Calculations on the (11-20) face of Ge4Si3C in P3m1 (d_slab = 7.5 Å) with DFT (r2SCAN) yield a conduction band minimum below the vacuum level of 4.58 eV.

With DFT (r2SCAN), we obtain for ordered W0.5Mo0.5S1.5Se0.5 in Cm (remark: doubtful: it includes the strain energy of another functional's geometry) a formation energy per atom of -0.89 eV per atom.